Calculated properties

formula  functional  result
a Σ27(552) grain boundary in Mo, second form, with S for its roomy atom and its tight atom taken out  PET-MAD (a learned potential)  grain boundary segregation energy per defect -1.86 eV; GB excess volume 0.621 Å
a Σ5(210) grain boundary in Co with H in hole 2 and H in hole 3 and P for its roomy atom  PET-OMATPES (a learned potential)  grain boundary segregation energy per defect -0.752 eV; grain boundary energy per unit area -1.12 J m-2; GB excess volume 1.17 Å
Σ5(310) grain boundary in Cu with O at interstitial site 1 (2-fold supercell)  PET-MAD (a learned potential)  grain boundary segregation energy per defect -0.838 eV; GB excess volume 0.402 Å
Cu Σ17(410) GB with interstitial S at site 3  PET-MAD (a learned potential)  grain boundary segregation energy per defect -0.979 eV; grain boundary energy per unit area 0.361 J m-2; GB excess volume 0.853 Å
a Σ17(530) grain boundary in W with Cl in hole 1 and Cl for its tight atom  PET-MAD (a learned potential)  grain boundary segregation energy per defect -3.36 eV; grain boundary energy per unit area -1.21 J m-2; GB excess volume 1.48 Å
Rh Σ11(113) grain boundary with B at interstitial sites 1 and 2  DFT-r2SCAN  grain boundary segregation energy per defect -0.402 eV; grain boundary energy per unit area -0.572 J m-2; GB excess volume 1.08 Å; specific grain boundary resistance 0.7215 fΩ m²
a Σ11(332) grain boundary in Cu with C in hole 1 and S for its roomy atom  PET-MAD (a learned potential)  grain boundary segregation energy per defect 0.0801 eV; grain boundary energy per unit area 0.854 J m-2; GB excess volume 0.923 Å
P-doped Ir Σ27(115) grain boundary (interstitial site 1)  PET-MAD (a learned potential)  grain boundary segregation energy per defect -1.93 eV; grain boundary energy per unit area 0.679 J m-2; GB excess volume 0.628 Å
Σ5(310) boundary of copper with its compressed atomic site left vacant in a cell enlarged by a factor of 2  PET-MAD (a learned potential)  grain boundary segregation energy per defect -0.418 eV; grain boundary energy per unit area 1.25 J m-2; GB excess volume 0.399 Å
a (20-23) grain boundary in Ru, second form, with O in hole 1 and O in hole 2 and O in hole 3  DFT-r2SCAN  grain boundary segregation energy per defect -2.28 eV; grain boundary energy per unit area -1.69 J m-2; GB excess volume 0.988 Å; specific grain boundary resistance 1.058 fΩ m²
a Σ13(510) grain boundary in W with P in hole 1  r²SCAN (our DFT code, on a learned potential's structure, coarse mesh)  grain boundary segregation energy per defect -3.37 eV
Ru(10-13) GB with S_i at site 1 and S_Ru at the small-volume site  PET-MAD (a learned potential)  grain boundary segregation energy per defect -0.497 eV; grain boundary energy per unit area -0.0918 J m-2; GB excess volume 1.20 Å
(11-24) GB in Ru with C substituting for Ru at the site of small Voronoi volume  PET-MAD (a learned potential)  grain boundary segregation energy per defect -0.577 eV; GB excess volume 0.362 Å
Co Σ5(210) GB with interstitial C (site 1) and P substituting for Co at the small-volume site in the 2× supercell  LDA (VASP)  grain boundary segregation energy per defect -0.314 eV; grain boundary energy per unit area 1.21 J m-2
Ru (11-21) GB with V_Ru (loose site, 2× cell)  PET-MAD (a learned potential)  grain boundary segregation energy per defect -0.624 eV; grain boundary energy per unit area 1.31 J m-2; GB excess volume 0.244 Å
a Σ3(112) grain boundary in Mo with C in hole 2, in a 3-fold cell  DFT-r2SCAN  grain boundary segregation energy per defect -1.58 eV; grain boundary energy per unit area -0.0128 J m-2; GB excess volume 0.233 Å
Σ11(332) grain boundary in Mo with a vacancy at its most open atomic site  PET-MAD (a learned potential)  grain boundary segregation energy per defect -2.64 eV; GB excess volume 0.171 Å
a Σ5(210) grain boundary in Cu with C in hole 1 and C in hole 2, in a 3-fold cell  PET-MAD (a learned potential)  grain boundary segregation energy per defect -1.06 eV; grain boundary energy per unit area 0.184 J m-2; GB excess volume 0.620 Å
a Σ3(111) grain boundary in Ir with H in hole 1  r²SCAN (our DFT code, relaxing)  grain boundary segregation energy per defect -0.428 eV; grain boundary energy per unit area -0.882 J m-2; GB excess volume 0.551 Å
Σ19(331) grain boundary in Rh with B for its roomy atom and Si for its tight atom, in a 2-fold cell  PET-MAD (a learned potential)  grain boundary segregation energy per defect -0.148 eV; grain boundary energy per unit area 1.06 J m-2; GB excess volume 0.860 Å
Σ5(210) copper grain boundary with co-segregated interstitial sulfur (site 1) and interstitial oxygen (site 2)  PET-MAD (a learned potential)  grain boundary segregation energy per defect -0.957 eV; grain boundary energy per unit area -1.18 J m-2; GB excess volume 2.80 Å
Σ9(221) grain boundary in Cu with C in hole 1 and C in hole 3 and O for its roomy atom  DFT-r2SCAN  grain boundary segregation energy per defect -0.773 eV; grain boundary energy per unit area -1.07 J m-2; GB excess volume 1.35 Å
Σ3(112) Ir grain boundary co-doped with H at interstitial position 1 and Si on the small-volume Ir site  r²SCAN (our DFT code, relaxing)  grain boundary segregation energy per defect -0.386 eV; GB excess volume 1.00 Å; specific grain boundary resistance 0.8966 fΩ m²
Co Σ11(113) GB + F_i (site 1, 2× supercell)  PET-OMATPES (a learned potential)  grain boundary segregation energy per defect -0.701 eV; grain boundary energy per unit area 0.0450 J m-2; GB excess volume 0.539 Å